Calculated properties

* amorphous Si3N4 with 4.3 NH2 and 4.3 NH per nm², reaction N-H* + HfCl4 → N-HfCl3* + HCl at a full inhibitor layer of 2,2,6,6-tetramethyl-3,5-heptanedione (enol) (bound by Hthd + NH2* → C11H19O2* + NH3; 1.7 per nm²), less one molecule per cell,, 1.16 nm² cell: r2SCAN+rVV10 (remark: not checked against measurements; its edge-sharing tetrahedra may be unusually reactive; one patch of a glass that a learned potential made; the reference layer relaxed to a lower form; the slab has a lower form) TS energy relative to separated reactants -0.70 eV, activation barrier from the adsorbed state 1.26 eV, ΔETS = ETS(with inhibitor) − ETS(without inhibitor), best site on each surface 0.59 eV, final-state energy with products adsorbed, relative to reactants at infinite separation -0.97 eV, overall reaction energy, separated reactants to separated products -0.54 eV
* fluorosilicate glass (SiOF) with 7% F (modelled as Si36F8O68), reaction Si-O + HCl → Si-Cl + H-O of one molecule with one Si-O bond, at one 1.62 Å bond picked for a low product, with the attacked Si bonded to 1 F and 3 O, and the leaving O to 2 Si at an angle of 135° to the bond, with the molecule beside it, before it reacts: r2SCAN+rVV10 (remark: the glass is a bond-switching model) separation between the Si under attack and the departing O 1.62 Å, distance from the molecule-derived Cl to the attacked Si site 4.01 Å, distance of the transferred hydrogen atom from the molecule's chlorine atom 1.28 Å, distance between the leaving O and the transferred H 5.79 Å